GeSi3 (P-4m2), -4.5% biaxial strain in the (001) plane by r²SCAN => lowest q = 0 optical phonon frequency ν_opt (minus sign if imaginary) 122.8 cm⁻¹
monoclinic Ta6CN5 (P2/m) by PET-MAD-S 1.6 (machine-learned potential) => lowest q = 0 optical phonon frequency ν_opt (minus sign if imaginary) -242.7 cm⁻¹
rhombohedral AlB4N5 (R3m) by PET-MAD-S 1.6 (machine-learned potential) => lowest q = 0 optical phonon frequency ν_opt (minus sign if imaginary) 175.4 cm⁻¹
Ta2O5 (Pmmn) by PBE => lowest q = 0 optical phonon frequency ν_opt (minus sign if imaginary) 24.54 cm⁻¹, average high-frequency dielectric constant 5.250, zero-frequency electronic refractive index (directional average) 2.291; vs observed: Ta2O5 (phase not stated): electronic permittivity = 4.84 (refractive index squared), refractive index = 2.28 (at 400 nm)
orthorhombic CuZnAlP2 (Pmmm) by MACE-MPA-0 (machine-learned potential) => lowest q = 0 optical phonon frequency ν_opt (minus sign if imaginary) 73.20 cm⁻¹
antifluorite Na2Se (Fm-3m), +1% strain applied along the [001] axis by PBE => lowest q = 0 optical phonon frequency ν_opt (minus sign if imaginary) 152.6 cm⁻¹, average high-frequency dielectric constant 3.909
trigonal MgCdZnO3 (P3m1), -1% (11-20) biaxial strain by PBEsol => lowest q = 0 optical phonon frequency ν_opt (minus sign if imaginary) 105.7 cm⁻¹
VCo3Si8 (Cmmm) by GFN1-xTB (tight binding) => lowest q = 0 optical phonon frequency ν_opt (minus sign if imaginary) -68.52 cm⁻¹
tetragonal Si2C3 (I-4m2), ε = +2.4% along [001], all other strain components zero by PBEsol => lowest q = 0 optical phonon frequency ν_opt (minus sign if imaginary) 215.8 cm⁻¹
hexagonal Pd3Si2 (P-6m2) by PET-OMat-S (machine-learned potential) => lowest q = 0 optical phonon frequency ν_opt (minus sign if imaginary) -100.6 cm⁻¹
rutile (TiO2), -1% (001) biaxial strain by PET-OMat-S (machine-learned potential) => lowest q = 0 optical phonon frequency ν_opt (minus sign if imaginary) -113.2 cm⁻¹
tetragonal Pb2ZrHfO6 (P4mm) by PBE => lowest q = 0 optical phonon frequency ν_opt (minus sign if imaginary) -70.98 cm⁻¹, average high-frequency dielectric constant 6.005, zero-frequency electronic refractive index (directional average) 2.450, ne − no -0.070
GaAl3N4 (P-4m2), -3.6% biaxial strain in the (110) plane by CHGNet 0.3.0 (machine-learned potential) => lowest q = 0 optical phonon frequency ν_opt (minus sign if imaginary) 152.0 cm⁻¹
hexagonal LiO (P-62m) by PBEsol => lowest q = 0 optical phonon frequency ν_opt (minus sign if imaginary) 109.9 cm⁻¹, average high-frequency dielectric constant 2.916, zero-frequency electronic refractive index (directional average) 1.708, ne − no 0.300
orthorhombic Au3Cu3Sn2 (Amm2) by PET-OMat-S (machine-learned potential) => lowest q = 0 optical phonon frequency ν_opt (minus sign if imaginary) 21.17 cm⁻¹
tetragonal Rb2Ca2AsSb (P4mm), +0.5% (001) biaxial strain by MACE-MPA-0 (machine-learned potential) => lowest q = 0 optical phonon frequency ν_opt (minus sign if imaginary) 48.52 cm⁻¹